Calculations on CoSn3F3 [No. 204] with r2SCAN+rVV10, calibrated yield a δIS(¹¹⁹Sn) of 2.53 mm/s.
With r2SCAN, calibrated, we obtain for Sn(BF4)2 [I-4] a δIS(¹¹⁹Sn) of 4.79 mm/s.
Calculations on SnTaS2 [No. 194] (element: Sn) with r2SCAN+rVV10, calibrated yield a δIS(¹¹⁹Sn) of 3.06 mm/s.